r²SCAN+rVV10 with HSE06 band edges run on MoSTe/PtSe₂ van der Waals heterostructure finished: E_c(MoSTe) - E_c(PtSe₂) = 0.655 eV
r²SCAN+rVV10 run on Sb₂Se₃(100)/SrWO₄(001) finished: work of interfacial separation = 0.272 J m⁻², minimum atom–atom distance between film and substrate = 2.90 Å, interfacial dipole = -0.0751 eV
DFT-r2SCAN run on triclinic Si₂C₂H₃Cl₅ (P1̄) finished: calculated density = 1.78 g/cc, decomposition energy (negative if stable) = 33 meV/atom, crystal binding energy relative to isolated atoms = 4.02 eV per atom
r²SCAN+rVV10 run on P6/mmm ScB2(11-20) on I-4 Cu2ZnSnS4(100) (remark: this method failed a lab check: work of separation) finished: work of interfacial separation = 2.17 J m⁻²
r²SCAN+rVV10 run on LaMg₃(111)/La₂SiO₅(010) (remark: this method failed a lab check: work of separation) finished: work of interfacial separation = 1.45 J m⁻²
r²SCAN+rVV10 run on CoPt(001)/Cu₂CdGeTe₄(001) finished: minimum atom–atom distance between film and substrate = 2.33 Å, interfacial dipole = 0.114 eV
r²SCAN+rVV10 run on Ta₄AlC₃(0001)/CaSe(100) (remark: this method failed a lab check: work of separation) finished: work of interfacial separation = 1.26 J m⁻²
r²SCAN+rVV10 run on Pd₂Ge(101̄0)/Co₂B(110) finished: work of interfacial separation = 3.76 J m⁻², minimum atom–atom distance between film and substrate = 2.38 Å, work function of Pd₂Ge minus that of Co₂B = -0.137 eV
r²SCAN+rVV10 run on TiAl(101) on BaO-ended BaZrO3(001) (cubic perovskite structure) (remark: this method failed a lab check: a work of adhesion's change between two substrates) finished: work of separation (WoS) = 0.900 J m⁻², work of adhesion W_ad (at most 2γ_metal) = 0.900 J m⁻², equilibrium contact angle = 124 degrees
r²SCAN+rVV10 run on Ag₂SO₄(001)/AgLaOS(001), coincidence cell 2 finished: minimum atom–atom distance between film and substrate = 2.32 Å, interfacial dipole = 1.41 eV
r²SCAN+rVV10 with HSE06 band edges run on I-42d MgGeP2(001) on Fm-3m CaTe(100) finished: E_v(MgGeP₂) - E_v(CaTe) = 0.136 eV, E_c(MgGeP₂) - E_c(CaTe) = 0.197 eV
DFT-r2SCAN run on hexagonal ZnSc₃N₂ (P6₃/mmc) finished: computed electronic band gap = 0.0 eV